(213) TB in C11b MoSi2 by r²SCAN + Landauer transport (remark: this method missed its lab check on pure metals' clean boundaries; sensitive to the cell, as the crystal has few channels) => specific resistance 20.3 fΩ m², average reflection probability R 72.5 %, ballistic Landauer conductance per unit area 0.03574 ×10¹⁵ S/m²
Σ7 (41-50)[0001] symmetric tilt grain boundary in hcp Ru by PBEsol + Landauer transport (remark: the same calculation in r2SCAN missed its lab check) => specific resistance 0.780 fΩ m², average reflection probability R 52.8 %, ballistic Landauer conductance per unit area 0.6772 ×10¹⁵ S/m²
extrinsic stacking fault on (1 1 1) with displacement vector 1/6[1 1 -2] on each of two planes in fcc Rh by r²SCAN + Landauer transport (remark: this method missed its lab check) => specific resistance 0.0678 fΩ m², average reflection probability R 13.0 %, ballistic Landauer conductance per unit area 1.924 ×10¹⁵ S/m²
MnP-type NiSi(010)/7 O atoms per nm²/MnP-type NiSi(010) junction, listed in order from bottom to top, close-packed rows aligned in plane by r²SCAN + Landauer transport (remark: this method missed its lab check on sharp joins of pure metals; an idealized interface) => specific resistance 2.79 fΩ m², average reflection probability R 60.9 %, ballistic Landauer conductance per unit area 0.2180 ×10¹⁵ S/m²